With HSE06 on r2SCAN geometries, we obtain for an O atom (bonded to 1 In, 1 Ga and 1 Zn; 2.94 Å from the defect) at an O vacancy (charge 0; the missing O was bonded to 2 Ga and 1 Zn; nearest metals Zn at 1.4 Å, Ga at 1.6 Å, Ga at 2.6 Å, Ga at 3.2 Å and Zn at 3.5 Å) in a-InGaZnO$_4$ (cooling rate 3 K/ps) (remark: such values missed their lab check; a learned potential made the glass; the sign means little, as η is near 1) a quadrupole coupling C_Q of ¹⁷O of 4.75 MHz.